Within r2SCAN+rVV10, the etch step (*O)2SiF2 + ClF3(g) → (*O)SiF3 + *OClF2 (ClF3 breaking the Si-O back bond; once the site has reacted with 1 HF) on α-cristobalite SiO2(101) with 4.9 F per nm² (1.63 nm² cell) is found to have a change in surface-normal dipole per cell with products adsorbed vs. the pre-reaction surface (outward positive) of -0.13 e Å.